[PET-MAD-S 1.6 (machine-learned potential)] Sr2Mg2Zn3AgSi4 in Cm: Hill shear modulus = 35.21 GPa, Hill-averaged Young's modulus = 88.18 GPa, Γ-point frequency of the computational cell's topmost phonon branch = 324.5 1/cm, ΔE_mix vs. P3̄m1 SrMgAg₂Si₂ and P3̄m1 SrMgZn₂Si₂ = -5.764 meV atom⁻¹, Hill-averaged Poisson ratio = 0.252, longitudinal wave speed cL in a polycrystal = 4.940 km s⁻¹
[PET-OMat-S (machine-learned potential)] PtNi₂Ga₃ in P4/mmm: Hill shear modulus = 26.22 GPa, Hill-averaged Young's modulus = 74.35 GPa, elastic constant C11 = 165.2 GPa, elastic constant C12 = 140.2 GPa, elastic constant C13 = 146.1 GPa, elastic constant C33 = 164.4 GPa
[EAM (force field)] Ta₂W₃Mo in Amm2: Hill shear modulus = 115.6 GPa, Hill-averaged Young's modulus = 301.1 GPa, Γ-point frequency of the computational cell's topmost phonon branch = 229.3 1/cm, ΔE_mix vs. Cmmm W₅Mo and Cmmm Ta₅Mo = 0.468 meV atom⁻¹, Hill-averaged Poisson ratio = 0.302, longitudinal wave speed cL in a polycrystal = 4.904 km s⁻¹
[PET-OMat-S (machine-learned potential)] MnFePt2Ni4 in C222: Hill shear modulus = 88.71 GPa, Hill-averaged Young's modulus = 158.7 GPa, Γ-point frequency of the computational cell's topmost phonon branch = 264.5 1/cm, ΔE_mix vs. I4̄m2 FePtNi₂ and I4̄m2 MnPtNi₂ = 0.325 meV atom⁻¹, Hill-averaged Poisson ratio = -0.106, longitudinal wave speed cL in a polycrystal = 3.623 km s⁻¹
[PET-OMAD-S (machine-learned potential)] Mg₂SiGeAs₄ in I4̄: Hill shear modulus = 24.91 GPa, Hill-averaged Young's modulus = 65.25 GPa, Γ-point frequency of the computational cell's topmost phonon branch = 377.8 1/cm, ΔE_mix vs. I4̄2d MgSiAs₂ and I4̄2d MgGeAs₂ = -0.321 meV atom⁻¹, Hill-averaged Poisson ratio = 0.310, longitudinal wave speed cL in a polycrystal = 4.824 km s⁻¹
[PET-OMat-S (machine-learned potential)] La8AgAuAl2 in I4/mmm: Hill shear modulus = 18.16 GPa, Hill-averaged Young's modulus = 44.34 GPa, Hill-averaged Poisson ratio = 0.221, longitudinal wave speed cL in a polycrystal = 2.764 km s⁻¹, polycrystalline transverse sound velocity = 1.654 km s⁻¹, θD from elastic constants = 174.1 K
[PET-OMat-S (machine-learned potential)] In₅AlSb₃As₃ in P3m1: Hill shear modulus = 20.39 GPa, Hill-averaged Young's modulus = 52.69 GPa, elastic constant C11 = 70.87 GPa, elastic constant C12 = 28.72 GPa, elastic constant C13 = 24.73 GPa, elastic constant C33 = 83.03 GPa
[DFT (PBEsol)] BaSrAg₂P₂ in P3̄m1: Hill shear modulus = 38.25 GPa, Hill-averaged Young's modulus = 95.04 GPa, elastic constant C11 = 136.8 GPa, elastic constant C12 = 43.42 GPa, elastic constant C13 = 34.28 GPa, elastic constant C33 = 78.51 GPa
[MACE-MPA-0 (machine-learned potential)] PdInSb in P4/nmm: Hill shear modulus = 17.87 GPa, Hill-averaged Young's modulus = 49.26 GPa, elastic constant C11 = 86.67 GPa, elastic constant C12 = 66.06 GPa, elastic constant C13 = 51.41 GPa, elastic constant C33 = 95.53 GPa
[SevenNet-l3i5 (machine-learned potential)] CrPt₅ in P6̄2m (remark: not the ground state): Hill shear modulus = 53.48 GPa, Hill-averaged Young's modulus = 147.9 GPa, elastic constant C11 = 296.8 GPa, elastic constant C12 = 190.4 GPa, elastic constant C13 = 157.7 GPa, elastic constant C33 = 287.6 GPa
[PET-OMat-S (machine-learned potential)] Sr₂Co₃O₅ in Immm (remark: doubtful: the cell is unstable against strain in DFT): Hill shear modulus = 55.09 GPa, Hill-averaged Young's modulus = 141.2 GPa, Hill-averaged Poisson ratio = 0.282, longitudinal wave speed cL in a polycrystal = 5.763 km s⁻¹, polycrystalline transverse sound velocity = 3.176 km s⁻¹, θD from elastic constants = 446.6 K
[PET-MAD-S 1.6 (machine-learned potential)] Ca8Cu3Ag in P422: Hill shear modulus = 13.34 GPa, Hill-averaged Young's modulus = 34.87 GPa, elastic constant C11 = 52.43 GPa, elastic constant C12 = 21.35 GPa, elastic constant C13 = 19.17 GPa, elastic constant C33 = 47.98 GPa
[SevenNet-l3i5 (machine-learned potential)] MgBeGe2As4 in I-4: Hill shear modulus = 19.69 GPa, Hill-averaged Young's modulus = 52.98 GPa, elastic constant C11 = 72.18 GPa, elastic constant C12 = 48.96 GPa, elastic constant C13 = 47.64 GPa, elastic constant C33 = 82.56 GPa
[MACE-MPA-0 (machine-learned potential)] BaSr₂Zn in P4/mmm: Hill shear modulus = 10.35 GPa, Hill-averaged Young's modulus = 25.97 GPa, elastic constant C11 = 39.94 GPa, elastic constant C12 = 4.72 GPa, elastic constant C13 = 10.84 GPa, elastic constant C33 = 27.15 GPa
[PET-OMat-S (machine-learned potential)] Sr₃CaRu₄P₄ in I4mm: Hill shear modulus = 30.90 GPa, Hill-averaged Young's modulus = 72.07 GPa, Γ-point frequency of the computational cell's topmost phonon branch = 368.3 1/cm, Hill-averaged Poisson ratio = 0.166, longitudinal wave speed cL in a polycrystal = 3.995 km s⁻¹, polycrystalline transverse sound velocity = 2.527 km s⁻¹
[PET-OMAD-S (machine-learned potential)] Cd₂Zn₂STe₃ in Pmm2: Hill shear modulus = 18.66 GPa, Hill-averaged Young's modulus = 49.60 GPa, Hill-averaged Poisson ratio = 0.329, longitudinal wave speed cL in a polycrystal = 3.612 km s⁻¹, polycrystalline transverse sound velocity = 1.824 km s⁻¹, θD from elastic constants = 199.3 K